Simulation summary

Crystal & Space group & Theory & Density of states within about 0.2 eV of the Fermi energy [states/eV per atom] & Mean magnitude of the group velocity on the Fermi surface [10⁵ m/s] \\
\hline
hexagonal Nb$_3$N & P$\bar{6}$m2, hexagonal & HSE06 hybrid DFT & 0.590 & 4.847 \\